1. Au₂AgAl intermetallic (P4/mmm), (110) surface, 4.4 Å film: HSE06 (remark: doubtful: it includes the strain energy of another functional's geometry) surface energy 0.93 J m⁻²
2. γ-MnO₂ (C2/m), (001) surface, 6.0 Å film: LDA (remark: not the ground state; doubtful: it includes the strain energy of another functional's geometry) surface energy 1.02 J m⁻²
3. MgTiNi intermetallic (P4/nmm), (100) surface, 4.5 Å film: r2SCAN surface energy 1.83 J m⁻²
4. Hf₄ZrC₂N₃ (I4mm), (110) surface, 4.6 Å film: HSE06 (remark: doubtful: it includes the strain energy of another functional's geometry) surface energy 1.78 J m⁻²